Computed values

Within DFT (PBE), NiMn2SnO6 [R3] is found to have a volume of 10.8 Å3/atom.

HfSi3O8 [R3m] was studied in DFT (PBE), where its volume equals 20.0 Å3/atom.

ScNbC2 [P4/mmm] was studied in DFT (r2SCAN), where its volumetric mass density equals 5.753 g/cc, its ⟨dNN⟩ equals 2.251 Å, its lattice parameter a equals 3.222 Å, its lattice parameter c equals 4.501 Å and its average C-site bond length (2 nearest neighbors) equals 2.251 Å.

An isolated sheet of HfZrS2Se2 (both in-plane lattice constants changed by -1%) was studied in HSE03, where its conduction band minimum below the vacuum level equals 5.08 eV.